compound & system & method & remark & result \\
\hline
reaction Mo(CH2CHCH2)Cp(CO)2* → Mo(CH2CHCH)Cp(CO)2* + H* on Mo(110) precovered with 9.1 CO per nm² & 1.75 nm² cell & harmonic transition-state theory on rev-vdW-DF2 & this method missed its lab check on clean surfaces' barriers; may be too fast, as any rise to the separated fragments isn't counted & log10 k$_{fwd}$ (s⁻¹) at 200 °C 9.5; log10 k$_{fwd}$ (s⁻¹) at 300 °C 10.3; log10 k$_{fwd}$ (s⁻¹) at 400 °C 10.8 \\
surface reaction ZrBr$_{3}$* → ZrBr$_{2}$* + Br* on aluminum-terminated D023-ZrAl$_{3}$(110) & - & harmonic transition-state theory on rev-vdW-DF2 & this method missed its lab check on barriers & log10 k$_{fwd}$ (s⁻¹) at 200 °C 9.8; log10 k$_{fwd}$ (s⁻¹) at 300 °C 10.3; log10 k$_{fwd}$ (s⁻¹) at 400 °C 10.7; log₁₀(k_−1/s⁻¹), reverse step, per site with θ = 1 for each reacting adsorbate, T = 300 °C 7.8 \\